First-principles data

Formula & System & Method & Remark & Result \\
\hline
reconstructed amorphous Al₂O₃ with F & one impact of a neutral 25 eV Ar atom, incident along the surface normal, impact point 0.1 Å from the centre of the widest gap among the topmost atoms, path 0.39 Å from Al at 1.4 Å below the top and 1.55 Å from O at 0.9 Å below the top, substrate at 0 K & r2SCAN molecular dynamics & one trajectory, not a mean; a learned potential made the glass & largest depth attained by Ar along the inward normal from the uppermost host atom (negative above it) 0.20 Å; minimum over time of the distance from the projectile to the nearest Al atom 1.52 Å; minimum over time of the distance from the projectile to the nearest F atom 2.32 Å; minimum over time of the distance from the projectile to the nearest O atom 1.97 Å; peak recoil kinetic energy of any single Al atom in the slab 8.08 eV; peak recoil kinetic energy of any single O atom in the slab 8.08 eV \\
α-quartz SiO₂(0001) with 9.7 geminal silanols per nm², after adding 5.6 HCl per nm² & one impact of a neutral 25 eV Ar atom, incident along the normal, on a line that passes 1.41 Å from Cl 2.6 Å above the top and 1.92 Å from H 2.7 Å above the top, slab at 0 K & r2SCAN molecular dynamics & one trajectory, not a mean & largest depth attained by Ar along the inward normal from the uppermost host atom (negative above it) -0.20 Å; minimum over time of the distance from the projectile to the nearest Cl atom 1.96 Å; minimum over time of the distance from the projectile to the nearest H atom 1.70 Å; minimum over time of the distance from the projectile to the nearest O atom 1.99 Å; minimum over time of the distance from the projectile to the nearest Si atom 2.11 Å \\